Calculated properties

harmonic transition-state theory on optB88-vdW//rev-vdW-DF2 gives the reaction Si2H6* → SiH3SiH2* + H* on Rh(111) precovered with 6.0 Cl per nm² (1.01 nm² cell) (remark: the same calculation in rev-vdW-DF2 missed its lab check on clean surfaces' barriers; a bond is so stretched that an adsorbate may be little more than its pieces; an adsorbed state may be short-lived; the saddle has no imaginary mode on a rigid slab; the saddle is mainly another motion than the bond's breaking) a log10 of the reverse rate constant in s⁻¹ at 300 °C, per site at unit coverages of -8.9.
ωB97M-V/SMD//B3LYP-D4 predicts that the aqueous-phase scission of the Si-C linkage by OH⁻ in the Si(OSiH3)2(OH)-CH3 cluster representing an organosilicate low-κ dielectric (1 M etchant, 3 more waters treated explicitly, associative channel) (remark: this method missed its lab check) has a reactant-complex free energy at 25 °C, referenced to the free reactants of -10.7 kJ mol⁻¹, a free energy of TS1 (Si–O formation with H transfer) relative to the isolated reactants at 25 °C of 51.4 kJ mol⁻¹, a ΔG of the adduct intermediate with respect to the separate reactants at 25 °C of 24.8 kJ mol⁻¹, a G(TS2) − ΣG(isolated reactants) for Si–C bond breaking with H transfer at 25 °C of 129.2 kJ mol⁻¹ and a ΔG of the product complex vs. separated reactants (25 °C) of -99.1 kJ mol⁻¹.
r2SCAN+rVV10 on r2SCAN geometries predicts that an extra Li atom in amorphous SiOCN with 11% H (charge 0, mean over cells) (remark: not checked against measurements; the glass is a bond-switching model; charge or spin leaves the guest in some cells) has a migration barrier over 10 Å from the lowest-energy site of 1.34 eV.
r2SCAN+rVV10 predicts that SF4 adsorbed on bare RuAl(110) (coverage 1.00 per nm², reacted: split into SF (on Ru), F (on Al) and 2 × F (on Al and Ru), 3 S-F bonds opened) (remark: this method missed its lab check; other products may be lower) has a reactive chemisorption energy, gas-phase reference (negative = exothermic) of -7.06 eV.
PBEsol gives the band of the Mo-Cl stretch of Cl bonded to Mo (mixed with the skeletal bend at Mo bonded to C, Cl and two O; one mode per cell) at the reacting site after the step C-H* + MoO2Cl2 → C-MoO2Cl* + HCl on hydrogen-terminated diamond (111) surface with one H on each surface C (0.9 nm² surface cell) (remark: not checked against measurements; the product may have lower forms) an infrared intensity per cell for polarization perpendicular to the surface of 11 km/mol.
r2SCAN+rVV10 gives the reaction Ru(C6H6)(chd) → Ru(chd)* + C6H6* (Ru(C6H6)(chd) = (benzene)(1,3-cyclohexadiene)ruthenium) on Ru(0001) (clean surface) (surface cell area 1.01 nm²) (remark: this method missed its lab check on barriers; a higher saddle may lie on the way; crowded by its periodic images; the saddle covers only part of the step) an energy of the transition state with respect to the separated reactants of -3.10 eV.
CCSD(T)//ωB97X-D3(BJ) gives the gas-phase ion-pair formation e⁻ + Co(allyl)(CO) → Co(CO)⁺ + allyl⁻ + e⁻ (remark: not checked against measurements) a thermodynamic threshold (T = 0 K) of 9.32 eV.
harmonic transition-state theory on optB88-vdW//rev-vdW-DF2 gives the cleavage of adsorbed SiIN(C(CH3)(NCH3))(CH3) into surface-bound N,N'-dimethylacetamidinate and SiI on the silicon-terminated (011) face of MnP-type RhSi (axes chosen so that b < a < c) (Me-amd: N,N'-dimethylacetamidinate) (remark: the same calculation in rev-vdW-DF2 missed its lab check on barriers) a base-10 logarithm of the forward reaction rate constant in s⁻¹ at 200 °C of 6.6, a base-10 logarithm of the forward reaction rate constant in s⁻¹ at 300 °C of 7.7 and a base-10 logarithm of the forward reaction rate constant in s⁻¹ at 400 °C of 8.5.
rev-vdW-DF2 on r2SCAN+rVV10 geometries predicts that single Sb atom on free-standing monolayer 1H-WSe2 with a V_WSe3 vacancy complex (one W and three neighbouring Se, cut from the upper face) (remark: the same calculation in r2SCAN+rVV10 missed its lab check) has an E_sheet + E_free atom − E_sheet+atom at the most stable site of 2.85 eV, a penetration transition-state energy vs. free atom of -1.71 eV, a lowest-energy-site energy with respect to an adatom on the pristine monolayer of -2.56 eV and a saddle-point energy for permeation through the sheet, relative to an adatom on the pristine sheet of -1.42 eV.
HSE06 on r2SCAN+rVV10 geometries predicts that an isolated TiO2(110) slab of 2 cation planes built from the α-PbO2-like Pbcn phase (indices defined for lattice constants 4.5, 5.5, 4.9 Å, nothing adsorbed) (remark: this method missed its lab check; the k-mesh can miss a band edge) has an E_vac − E_VBM(bulk) averaged over both surfaces of 7.93 eV.
optB86b-vdW on r2SCAN geometries gives Al replacing N (Al_{N}) in HfN in Fm-3m (chemical-potential range limited by precipitation of the pure elements or by vacancies forming spontaneously, without other compounds as competing phases) (remark: not checked against measurements) a solution energy of Al under Hf-rich conditions, relative to bulk Al of 4.96 eV and a solution energy of Al under N-rich conditions, relative to bulk Al of 6.62 eV.
HSE06 gives Nd-doped m-Hf0.5Zr0.5O2 (P21/c), 18.8 cat% Nd, with 4.69% compensating O vacancies (fully relaxed Hf13Zr13Nd6O61 supercell, one special quasi-random structure) (remark: not checked against measurements; a more distorted form of the stress-free monoclinic phase is lower) a mean electronic dielectric constant of 4.26.
ωB97M-V//ωB97X-D3(BJ) predicts that gaseous NiF(OH) (name: fluoro(hydroxo)nickel) has a Ni-centred 3d character of the orbital holding the additional electron in the structurally relaxed anion of 73 %, a Ni-centred 4s character of the orbital holding the additional electron in the structurally relaxed anion of 22 % and an rms radius of the anion orbital holding the extra electron after geometry relaxation of 1.2 angstrom.
rev-vdW-DF2 predicts that CH3CHO/Ir(111) (remark: this method missed its lab check on binding energies) has a free energy of adsorption with harmonic vibrational contributions at 200 °C and 10 Pa of 0.47 eV, a free energy of adsorption with harmonic vibrational contributions at 300 °C and 10 Pa of 0.75 eV and a free energy of adsorption with harmonic vibrational contributions at 400 °C and 10 Pa of 1.03 eV.
HSE06-D3(BJ) on r2SCAN+rVV10 geometries gives one He atom on free-standing monolayer 1H-WSe2 with two Se vacancies, one in each face and as close as they can be (remark: r2SCAN+rVV10 missed its lab check on the few such cases measured; bonds of the sheet break open; partly strain, at r2SCAN+rVV10's lattice constant) an energy of the penetration transition state with respect to the free gas of 4.15 eV and a permeation barrier from the physisorbed state of 4.18 eV.
LAK on r2SCAN geometries predicts that a Zn atom (bonded to 4 O; 3.84 Å from the defect) at an O vacancy (charge 0; the missing O was bonded to 4 Zn; nearest metals Zn at 1.6 Å, Zn at 1.7 Å, Zn at 1.7 Å, Zn at 1.9 Å and Zn at 3.7 Å) in amorphous Ga-Zn oxide (Ga:Zn = 1:5) (remark: such values missed their lab check; a learned potential made the glass) has a ⁶⁷Zn quadrupolar coupling constant C_Q of 21.0 MHz.